Computed values

Q: What does r²SCAN ΔSCF on r²SCAN+rVV10 geometries give for a surface Ta atom (bonded to H and 10 Ta, and to Ge of the adsorbate; 0.1 Å above the adsorbate-free surface's top heavy atom; one of 2 alike) beside reacted GeH4 (split into GeH (on Ta) and 3 × H (on Ta)) on bare Ta(110) surface (adsorbate coverage of 0.81 per nm²) (remark: its lab check passed, but had no case like this; other products may be lower)?
A: The Ta 4f7/2 BE (vs. EF, one-point calibration to experiment) is 21.93 eV, the binding energy offset of the tantalum 4f7/2 photoemission peak from the substrate's own peak is 0.36 eV, the initial-state part of BE(Ta 4f7/2) − BE(substrate Ta 4f7/2) is 0.38 eV and the core-hole screening contribution to the Ta 4f7/2 BE shift relative to the substrate signal is -0.02 eV.